Simulation summary

- BaRhCoAs2 (I-4m2, #119): WC computed band gap 0.00 eV
- CaScNi2Ga2 (P-3m1): HSE06 computed band gap 0.00 eV
- CdHgZn2S4 (I-42m), on the lattice of MgHgZn2S4: PBEsol lowest optical phonon at the zone centre (negative if imaginary) 48.00 cm⁻¹
- Au4Pd3 (I4/mmm, #139): HSE06 computed band gap 0.00 eV